Simulation summary

| Formula | Space group | Theory | Bulk modulus B [GPa] |
|---|---|---|---|
| CaRu2Al3 | P4/mmm | PET-OMAD-S (machine-learned potential) | 107 |
| MoW2Ta3 | P4/mmm, #123 | HSE06 | 253 |